Calculated properties

compound & symmetry & case & functional & remark & result \\
\hline
4H-carborundum & - & $\mathrm{Al_{Si}}$–$\mathrm{F_{i}}$, at the h site of Si, total magnetic moment 0 μ_B for q = 0 and 1 μ_B for q = -1, metastable configuration for q = 0 & DFT (r2SCAN) & a lower electronic state was found; one charge is never the lowest (negative U); one vibration describes it poorly; from an extrapolated curve; such values missed their lab check & HR factor, q = -1, starting at the q = 0 geometry 92 \\
joint attack of H$_{3}$PO$_{4}$ and H$_{3}$O⁺ in water that cleaves the Si–O bond of Si(OH)$_{3}$-OGe(OH)$_{3}$ (a molecular model of SiGe oxide) & - & microsolvated by 3 additional H2O, c(preassociated etchant) = 1 mol/L, associative path & ωB97M-V/C-PCM//B3LYP-D4 & this method missed its lab check; the change with temperature is unreliable & log10 of the Eyring rate constant per bond (s⁻¹) at 80 °C and 1 M preassociated etchant 0.5; log10 of the Eyring rate constant per bond (s⁻¹) at 160 °C and 1 M preassociated etchant 0.5 \\
otherwise hydrogen-terminated diamond (110) & - & reaction NH2* → NH* + H* (decomposition of an adsorbed fragment; the group's H moves to a surface C atom that is bonded to its site) at two bonded surface atoms (C-NH2 and bare C), calculated in a cell of 1.07 square nanometers & HSE06-D3(BJ)//r2SCAN+rVV10 & not checked against measurements & ΔE$_{r}$ 0.02 eV \\
CH3CH2OH adsorbed on Ru(0001) precovered with 1.9 chd per nm² & - & 1.59 nm² cell, chd: 1,3-cyclohexadiene & rev-vdW-DF2 & this method missed its lab check on clean surfaces; the clean surface's cell may differ in width & ΔE$_{ads}$ relative to the clean surface (positive = weaker adsorption) 0.16 eV \\
amorphous indium zinc oxide with an atomic In:Zn ratio of 2:1 & - & Zn atom (bonded to 3 O; to 4 O without the defect; 2.95 Å from the defect) at interstitial H (charge -1; as a hydroxyl; nearest metals Zn at 2.5 Å, Zn at 2.6 Å, In at 2.7 Å, In at 2.8 Å and In at 2.9 Å) & LAK on r2SCAN geometries & such values missed their lab check; a learned potential made the glass; metals trap two of the electrons, and in HSE06 such forms are almost never as stable as charge +1; includes a lasting rearrangement of the glass & QCC C_Q for Zn-67 49.2 MHz \\
CH$_{3}$O on the (110) surface of molybdenum precovered with 3.6 PF$_{3}$ species per nm² & - & 1.12 nm² of surface per periodic cell & optB88-vdW//rev-vdW-DF2 & the same calculation in rev-vdW-DF2 missed its lab check on clean surfaces & formation energy referenced to gas-phase CH$_{4}$, H$_{2}$O and H$_{2}$ -0.84 eV; ΔE$_{ads}$ relative to the clean surface (positive = weaker adsorption) -0.21 eV \\
gas-phase reaction Ru(cyclo[CHCHCHCHN])(EtCp) + Si(NH2)4 → Ru(cyclo[CHCHCHCHN])(NH2) + Si(NH2)3(cyclo[C(CH2CH3)CHCHCHCH]) & - & second reactant: a molecular model of an amino group; surface modeled: silicon nitride & ωB97M-V//ωB97X-D3(BJ) & not checked against measurements & ΔH$_{TS}$ (298 K, singlet, step 1 of 2, vs. separated reactants) 271.5 kJ mol⁻¹ \\
the second transition state in the aqueous cleavage of the Si-C bond of Si(OH)2F-CH2SiH3 (a cluster model of SiC or SiCO) by H3PO4 & - & 3 further explicit waters, etchant at 1 mol/L, associative path; at this point: Si-C breaks and 2 H transfers & ωB97M-V/SMD//B3LYP-D4 & - & Wiberg index of the scissile Si–C bond to the leaving group 0.53; charge of the central Si in Knizia's intrinsic atomic orbital scheme 1.88 e; net atomic charge of the leaving C from IAO population analysis -1.12 e \\
(001)-oriented o-ZrO$_{2}$ (Pca2_1) between two shorted SrVO$_{3}$(001) electrodes terminated by VO$_{2}$ planes & - & 8 metal-cation planes, cubic perovskite SrVO$_{3}$ coherently strained to the film, abrupt and single-domain, polarization relative to the cubic fluorite phase & PBEsol with a finer k-mesh on r2SCAN+rVV10 geometries & the same calculation in r2SCAN+rVV10 missed its lab check; the electrode is strained by up to 6.3%; an electrode reconstructed; sensitive to spin; includes any change in the interface's bonding & n-type Schottky barrier for P away from the electrode relative to P toward it -1.38 eV \\
the reaction SiI* → I* + Si* on Si/Ti-terminated Ti5Si3(0001) & - & - & harmonic transition-state theory on optB88-vdW//rev-vdW-DF2 & the same calculation in rev-vdW-DF2 missed its lab check on barriers; the program warned about an electronic state; the saddle is mainly another motion than the bond's breaking & log10 of the forward rate constant in s⁻¹ at 200 °C 6.8; log10 of the forward rate constant in s⁻¹ at 300 °C 7.7; log10 of the forward rate constant in s⁻¹ at 400 °C 8.4; common logarithm of the rate constant of the back reaction in s⁻¹ per site, at 300 °C and unit coverages -3.7 \\
1T-hafnium(IV) sulfide & - & $\mathrm{Pd_{Hf}}$ center, using elemental reference phases for the atomic chemical potentials & hybrid DFT (HSE06) & a lower state may be missing; a hybrid suits this metal reservoir poorly; not checked against measurements & charge-state -1 formation energy (E$_{F}$ at the VB maximum) 6.42 eV; charge-state -2 formation energy (E$_{F}$ at the VB maximum) 7.96 eV \\
reaction Al(CH3)3* → Al(CH3)2* + CH3* on Rh(211) precovered with 1.7 hfac per nm² & - & 1.78 nm² cell, hfac: hexafluoroacetylacetonate & harmonic transition-state theory on r2SCAN+rVV10//rev-vdW-DF2 & the same calculation in rev-vdW-DF2 missed its lab check on clean surfaces' barriers; the layer has a lower arrangement that the search missed; the layer rearranges into a higher form than its reference, and a lower one may exist; the search may have missed a lower arrangement of the layer; the slab's lower magnetic state isn't used; may be too fast, as any rise to the separated fragments isn't counted & common logarithm of the reaction probability per surface collision from the gas phase at 300 °C, layer blocking not included 0.0 \\
(0001)-oriented α-Al$_{2}$O$_{3}$ with its surface hydroxylated to 15.3 bridging OH per nm² & - & surface O atom (bonded to H and 2 Al, and to Al of the adsorbate; 0.1 Å above the adsorbate-free surface's top heavy atom) beside the adsorbed product of the step O-H* + O-AlBr2* → (O)2AlBr* + HBr (earlier: AlBr3 monomer binds at O-H and loses Br as HBr), 0.73 nm⁻² coverage & r2SCAN+rVV10 & the product may have lower forms & bonded O–H distance 0.97 angstrom; O-Al bond length (min) 1.89 angstrom; maximum O–Al bond length 2.15 angstrom; O(surface)-Al(adsorbate) bond distance 1.84 angstrom \\
titanium diboride & P6/mmm, No. 191 & $\mathrm{Au_{Ti}}$ center, rich limits from the elemental reference phases or the onset of spontaneous vacancy formation, neglecting secondary compound phases & optB86b-vdW on r2SCAN geometries & not checked against measurements; may not be converged with the cell's size & Au impurity formation energy in the Ti-rich limit, referenced to bulk Au 7.44 eV; Au impurity formation energy in the B-rich limit, referenced to bulk Au 4.15 eV \\
a-InGaZnO (In:Ga:Zn = 3:1:1) & - & O atom (bonded to 3 In and 1 Ga; 3.84 Å from the defect) at interstitial H (charge -1; as H on metal; nearest metals Zn at 1.9 Å, In at 1.9 Å, In at 2.1 Å, In at 3.1 Å and In at 3.2 Å) & LAK on r2SCAN geometries & such values missed their lab check; a learned potential made the glass; usually not the lowest form at this charge; includes a lasting rearrangement of the glass & ¹⁷O quadrupolar coupling constant C_Q 2.51 MHz \\
free-standing (001) slab of monoclinic (P21/c) HfO$_{2}$ with 6 cation layers & - & (2×1) surface supercell, unpassivated, 1 La_Hf + 1 F_O per 53 Å², dopants in the central layers & r2SCAN+rVV10 & not checked against measurements & energy of solution of La from hexagonal La$_{2}$O$_{3}$ and HF, releasing monoclinic HfO$_{2}$ and H$_{2}$O 0.162 eV per La; magnitude of the change in the vacuum-level step ΔE$_{vac}$ due to doping 0.35 eV \\
Fe on Ga's site with added H near the interface of Si3N4 on the polar faces of GaN & - & Ga-face GaN(0001)/Si$_{3}$N$_{4}$, interface no. 1, 3.2 Å on the GaN side & HISS & one site in one model; shallow levels aren't counted; its depth differs with its charge & stable charge state at the VBM of GaN 1 e; charge state with the lowest formation energy for E$_{F}$ at the CBM of GaN 0.00 e \\
Nb$_{4}$N$_{3}$ (niobium nitride) & I4/mmm, No. 139 & vacancy-mediated migration of Pt, on the Nb sublattice, in a pair with one Nb vacancy & optB86b-vdW on r2SCAN geometries & not checked against measurements; activation energies built on it missed their lab check & barrier to migration parallel to the (001) plane 3.52 eV; E$_{m}$ (3D), upper bound 4.05 eV; highest saddle-point energy for solute jumps, relative to the most stable solute–vacancy pair 1.73 eV \\
β-Si$_{3}$N$_{4}$(0001) with NH$_{2}$ at 6.0 × 10¹⁴ cm⁻² and NH at 6.0 × 10¹⁴ cm⁻² & - & reaction Ta-N-H* + AlCl3 → Ta-N-AlCl2* + HCl (next cycle's ligand exchange; following N-H* + TaCl5 → N-TaCl4* + HCl and then N-TaCl4* + NH3 → N-TaCl3(NH2)* + HCl and then N-TaCl3(NH2)* + NH3 → N-TaCl2(NH2)2* + HCl and then N-TaCl2(NH2)2* + NH3 → N-TaCl(NH2)3* + HCl and then N-TaCl(NH2)3* + NH3 → N-Ta(NH2)4* + HCl; the grafted Ta is bonded to one NH of the surface), calculated in a cell of 1.50 square nanometers & rev-vdW-DF2//r2SCAN+rVV10 & r2SCAN+rVV10 missed its lab check on barriers; a higher saddle may lie on the way; a lower path may exist; the path ends above the lowest product, and the step's own rise may be far lower & overall E$_{a}$ (max. rise from any state to a later state, incl. desorption) 2.07 eV \\
β-gallium sesquioxide & C2/m, No. 12 & $\mathrm{Mg_{Ga}}$–$\mathrm{Sn_{Ga}}$, charge +1, spin 1/2, on the Ga site with 6 O at a mean 2.00 Å and the Ga site with 6 O at a mean 2.00 Å, about C1 symmetry, nucleus: Ga with 6 O at 1.93 to 2.09 Å, 2.09 Å from the atom with the most spin & r2SCAN on HSE06 geometries & the isotropic part lacks core polarization; in a test radical the isotropic part was over 25% off the all-electron value & gallium-69 contact hyperfine constant -42.3 MHz; dipolar hyperfine coupling T(⁶⁹Ga) (A∥ = A$_{iso}$ + 2T) -0.59 MHz \\
Si(100)-2×1 surface saturated with H–Si–Si–OH dimers, all oriented the same way within a row & - & Cl atom (bonded to Ga; one of 3 alike) of intact adsorbed GaCl3, 0.85 nm⁻² coverage & PBEsol ΔSCF on r2SCAN+rVV10 geometries & its lab check passed, but had no case like this; the surface is metastable, as it has a lower form & Cl 2p3/2 core-level binding energy (CLBE, from the surface's pre-adsorption vacuum level, aligned to one measured peak) 203.55 eV \\
Nb(CH$_{3}$)$_{3}$Cl$_{2}$* → Nb(CH$_{3}$)$_{2}$Cl$_{2}$* + CH$_{3}$* step on Si-terminated NbSi$_{2}$(10-12) already holding 6.5 CH$_{3}$* per nm² & - & 1.53 nm² of surface per periodic cell & rev-vdW-DF2 & this method missed its lab check on clean surfaces' barriers; the surface itself rearranges; the barrier may be far too high, as the path may not begin at the reactant's lowest pose; the saddle has no imaginary mode on a rigid slab; the layer rearranges into a higher form than its reference, and a lower one may exist; may include a further rebuilding of the surface & activation energy from the adsorbed reactant 1.50 eV \\
hydroxylated (0001) slab of wurtzite ZnO (bridging OH: 5.6 nm⁻²) & - & surface O atom (bonded to Zn, and to C of the adsorbate; accepting an H bond from O; 0.6 Å above the adsorbate-free surface's top heavy atom) beside intact adsorbed acetylacetone (enol), 0.92 nm⁻² coverage & PBEsol ΔSCF on r2SCAN+rVV10 geometries & the slab has an unscreened polarization field; the slab's own field lowers the top's lines by roughly 0.2 eV against the substrate's; at best metastable, as a reacted form is lower; a bond of the surface opens & O 1s core-level binding energy (CLBE, from the surface's pre-adsorption vacuum level, aligned to one measured peak) 534.29 eV; XPS chemical shift of O 1s from the substrate component 0.77 eV \\
ordered Mg$_{0.5}$Zn$_{0.5}$Se & P-4m2, No. 115 & $\mathrm{Ag_{i}}$ center, ordered alloy & DD-RSH-CAM & - & shortest Ag–Se separation, defect charge +1 2.63 angstrom; shortest Ag–Se separation, defect charge -1 2.50 angstrom \\